With r2SCAN meta-GGA, we obtain for an O atom (bonded to 2 In and 2 Zn; 3.10 Å from the defect) at an O vacancy holding one H (charge +1; as H on metal; the missing O was bonded to 3 In; nearest metals In at 2.1 Å, In at 2.3 Å, In at 2.6 Å, In at 2.9 Å and In at 3.3 Å) in amorphous In-Ga-Zn oxide (In:Ga:Zn = 5:1:6) (remark: such values missed their lab check; a learned potential made the glass) a quadrupole coupling C_Q of ¹⁷O of -1.27 MHz and a field-gradient asymmetry η of 0.46.

Calculations on an O atom (bonded to 1 In, 1 Ga and 1 Zn; 3.94 Å from the defect) at interstitial H (charge -1; as a hydroxyl; nearest metals Ga at 2.3 Å, Zn at 2.6 Å, In at 2.8 Å, In at 2.8 Å and Zn at 2.9 Å) in low-density a-InGaZnO4 (ρ = 5.53 g/cm³) with HSE06 on r2SCAN geometries (remark: such values missed their lab check; a learned potential made the glass; it may ionize in a larger cell; metals trap two of the electrons, and in HSE06 such forms are almost never as stable as charge +1; includes a lasting rearrangement of the glass) yield a quadrupole coupling C_Q of ¹⁷O of 4.06 MHz.

With r2SCAN meta-GGA, we obtain for an O atom (bonded to 1 Ga and 2 Zn; 3.30 Å from the defect) at interstitial H (charge +1; as a hydroxyl; nearest metals Ga at 2.4 Å, In at 2.7 Å, In at 2.7 Å, Ga at 3.0 Å and Zn at 3.3 Å) in amorphous multicomponent oxide with In, Ga and Zn cations in a mole ratio of 1:3:2 (remark: such values missed their lab check; a learned potential made the glass) a quadrupole coupling C_Q of ¹⁷O of 5.28 MHz and a field-gradient asymmetry η of 0.79.

With LAK on r2SCAN geometries, we obtain for an O atom (bonded to 3 Ga; 3.11 Å from the defect) at an O vacancy holding one H (charge +1; as H on metal; the missing O was bonded to 3 Ga; nearest metals Ga at 1.7 Å, Ga at 2.0 Å, Ga at 2.0 Å, Ga at 2.9 Å and Ga at 3.1 Å) in amorphous Ga2O3 (remark: such values missed their lab check; a learned potential made the glass) a quadrupole coupling C_Q of ¹⁷O of 5.56 MHz.

Calculations on an O atom (of a hydroxyl; neighbours Ga at 1.86 Å (which has 4 O), Zn at 1.93 Å (4 O); H at 0.994 Å; 0.99 Å from the defect) at interstitial H (charge -1; as a hydroxyl; nearest metals Ga at 2.4 Å, Zn at 2.6 Å, In at 2.8 Å, In at 2.9 Å and Ga at 3.2 Å) in amorphous multicomponent oxide with In, Ga and Zn cations in a mole ratio of 1:4:1 with r2SCAN meta-GGA (remark: such values missed their lab check; a learned potential made the glass; metals trap two of the electrons, and in HSE06 such forms are almost never as stable as charge +1) yield a quadrupole coupling C_Q of ¹⁷O of 6.41 MHz and a field-gradient asymmetry η of 0.39.

With LAK on r2SCAN geometries, we obtain for an O atom (bonded to 1 In and 3 Zn; 3.87 Å from the defect) at interstitial H (charge -1; as a hydroxyl; nearest metals Zn at 2.6 Å, Zn at 2.6 Å, Ga at 2.6 Å, Ga at 2.6 Å and In at 2.9 Å) in amorphous multicomponent oxide with In, Ga and Zn cations in a mole ratio of 1:1:2 (remark: such values missed their lab check; a learned potential made the glass; metals trap two of the electrons, and in HSE06 such forms are almost never as stable as charge +1; includes a lasting rearrangement of the glass) a quadrupole coupling C_Q of ¹⁷O of -3.20 MHz.

Calculations on an O atom (bonded to 3 In; 2.52 Å from the defect) at an O vacancy holding one H (charge -1; as H on metal; the missing O was bonded to 4 In; nearest metals In at 1.8 Å, In at 2.0 Å, In at 2.6 Å, In at 2.8 Å and In at 3.4 Å) in amorphous In-Ga-Zn oxide (In:Ga:Zn = 4:1:1) with LAK on r2SCAN geometries (remark: such values missed their lab check; a learned potential made the glass; it may ionize in a larger cell; metals trap two of the electrons, and in HSE06 such forms are almost never as stable as charge +1) yield a quadrupole coupling C_Q of ¹⁷O of 4.38 MHz.

With LAK on r2SCAN geometries, we obtain for an O atom (bonded to 2 In and 2 Zn; 2.92 Å from the defect) at interstitial H (charge +1; as a hydroxyl; nearest metals Zn at 2.4 Å, In at 2.5 Å, Zn at 2.6 Å, In at 2.6 Å and In at 2.7 Å) in amorphous InZnO_x (In/Zn = 1/1) (remark: such values missed their lab check; a learned potential made the glass) a quadrupole coupling C_Q of ¹⁷O of 2.37 MHz.

With LAK on r2SCAN geometries, we obtain for an O atom (bonded to 1 In and 2 Ga; 2.91 Å from the defect) at interstitial H (charge -1; as a hydroxyl; nearest metals Ga at 2.4 Å, In at 2.7 Å, In at 2.8 Å, In at 2.8 Å and In at 3.2 Å) in amorphous In-Ga oxide (In:Ga = 2:1) (remark: such values missed their lab check; a learned potential made the glass; it may ionize in a larger cell; metals trap two of the electrons, and in HSE06 such forms are almost never as stable as charge +1) a quadrupole coupling C_Q of ¹⁷O of 4.92 MHz.

Calculations on an O atom (bonded to 3 In and 1 Zn; 3.77 Å from the defect) at an O vacancy holding two H (charge 0; as two H on metals; the missing O was bonded to 4 In; nearest metals In at 2.3 Å, In at 2.6 Å, In at 2.6 Å, In at 2.8 Å and Zn at 3.0 Å) in amorphous InZnO_x (In/Zn = 1/2) with HSE06 on r2SCAN geometries (remark: such values missed their lab check; a learned potential made the glass) yield a quadrupole coupling C_Q of ¹⁷O of 2.40 MHz.

With r2SCAN meta-GGA, we obtain for an O atom (bonded to 3 Ga; 3.79 Å from the defect) at an O vacancy (charge 0; the missing O was bonded to 3 Ga; nearest metals Ga at 1.5 Å, Ga at 1.8 Å, Ga at 2.1 Å, Ga at 3.2 Å and Ga at 3.5 Å) in amorphous InGaO_x (In/Ga = 1/5) (remark: such values missed their lab check; a learned potential made the glass) a quadrupole coupling C_Q of ¹⁷O of 4.93 MHz and a field-gradient asymmetry η of 0.39.

With LAK on r2SCAN geometries, we obtain for an O atom (bonded to 2 In and 1 Ga; 3.30 Å from the defect) at an O vacancy (charge 0; the missing O was bonded to 4 In; nearest metals In at 1.7 Å, In at 1.9 Å, In at 2.4 Å, In at 2.7 Å and In at 3.6 Å) in amorphous multicomponent oxide with In, Ga and Zn cations in a mole ratio of 2:1:1 (remark: such values missed their lab check; a learned potential made the glass) a quadrupole coupling C_Q of ¹⁷O of 5.34 MHz.

With LAK on r2SCAN geometries, we obtain for an O atom (bonded to 1 In, 1 Ga and 1 Zn; 3.94 Å from the defect) at interstitial H (charge +1; as a hydroxyl; nearest metals Zn at 2.3 Å, Zn at 2.4 Å, In at 2.7 Å, In at 2.8 Å and Ga at 2.9 Å) in amorphous multicomponent oxide with In, Ga and Zn cations in a mole ratio of 4:2:3 (remark: such values missed their lab check; a learned potential made the glass; the structure isn't a minimum in HSE06; includes a lasting rearrangement of the glass) a quadrupole coupling C_Q of ¹⁷O of 4.14 MHz.

With r2SCAN with semicore states, we obtain for an O atom (bonded to 3 In at 2.08 to 2.18 Å) in amorphous multicomponent oxide with In, Ga and Zn cations in a mole ratio of 3:1:2 (no defects, quench #2) (remark: such values missed their lab check; a learned potential made the glass) a quadrupole coupling C_Q of ¹⁷O of 5.03 MHz.

Calculations on an O atom (bonded to 3 In; to 4 In without the defect; 3.28 Å from the defect) at an O vacancy (charge 0; the missing O was bonded to 4 In; nearest metals In at 1.8 Å, In at 2.0 Å, In at 2.6 Å, In at 3.0 Å and In at 3.7 Å) in amorphous In2O3 with r2SCAN meta-GGA (remark: such values missed their lab check; a learned potential made the glass; it may ionize in a larger cell) yield a quadrupole coupling C_Q of ¹⁷O of 4.09 MHz and a field-gradient asymmetry η of 0.15.

With HSE06 on r2SCAN geometries, we obtain for an O atom (bonded to 1 In and 3 Ga at 1.91 to 2.36 Å) in amorphous In-Ga oxide (In:Ga = 1:2) (defect-free, quenched sample 1) (remark: such values missed their lab check; a learned potential made the glass) a quadrupole coupling C_Q of ¹⁷O of 4.86 MHz.

Calculations on an O atom (bonded to 2 In and 2 Zn; 2.83 Å from the defect) at interstitial H (charge -1; as H on metal; nearest metals In at 1.8 Å, Ga at 1.9 Å, In at 2.8 Å, In at 3.0 Å and In at 3.2 Å) in amorphous multicomponent oxide with In, Ga and Zn cations in a mole ratio of 3:1:1 with r2SCAN meta-GGA (remark: such values missed their lab check; a learned potential made the glass; usually not the lowest form at this charge) yield a quadrupole coupling C_Q of ¹⁷O of 3.23 MHz and a field-gradient asymmetry η of 0.68.

Calculations on an O atom (bonded to 1 In, 1 Ga and 2 Zn; 3.42 Å from the defect) at an O vacancy holding one H (charge -1; as H on metal; the missing O was bonded to 1 In, 2 Ga and 1 Zn; nearest metals Ga at 1.8 Å, In at 2.0 Å, In at 2.2 Å, Zn at 2.5 Å and In at 3.2 Å) in amorphous multicomponent oxide with In, Ga and Zn cations in a mole ratio of 1:2:1 with r2SCAN meta-GGA (remark: such values missed their lab check; a learned potential made the glass; the structure isn't a minimum in HSE06; metals trap two of the electrons, and in HSE06 such forms are almost never as stable as charge +1) yield a quadrupole coupling C_Q of ¹⁷O of 1.32 MHz and a field-gradient asymmetry η of 0.61.

Calculations on an O atom (bonded to 4 In; 3.26 Å from the defect) at an O vacancy (charge +2; the missing O was bonded to 2 In, 1 Ga and 1 Zn; nearest metals In at 2.3 Å, In at 2.3 Å, Zn at 2.5 Å, Ga at 2.9 Å and In at 3.3 Å) in amorphous In-Ga-Zn oxide (In:Ga:Zn = 5:1:3) with LAK on r2SCAN geometries (remark: such values missed their lab check; a learned potential made the glass; the structure isn't a minimum in HSE06; includes a lasting rearrangement of the glass) yield a quadrupole coupling C_Q of ¹⁷O of -2.69 MHz.

Calculations on an O atom (bonded to 1 In, 1 Ga and 2 Zn at 1.90 to 2.11 Å) in amorphous multicomponent oxide with In, Ga and Zn cations in a mole ratio of 2:1:2 (no defects, quench #1) with HSE06 on r2SCAN geometries (remark: such values missed their lab check; a learned potential made the glass) yield a quadrupole coupling C_Q of ¹⁷O of 1.51 MHz.

With r2SCAN meta-GGA, we obtain for an O atom (bonded to 2 In and 1 Ga; 3.44 Å from the defect) at interstitial H (charge -1; as H on metal; nearest metals Ga at 1.6 Å, In at 2.5 Å, In at 2.7 Å, Ga at 3.2 Å and Ga at 3.3 Å) in amorphous multicomponent oxide with In, Ga and Zn cations in a mole ratio of 3:2:1 (remark: such values missed their lab check; a learned potential made the glass; usually not the lowest form at this charge; includes a lasting rearrangement of the glass) a quadrupole coupling C_Q of ¹⁷O of 5.36 MHz and a field-gradient asymmetry η of 0.42.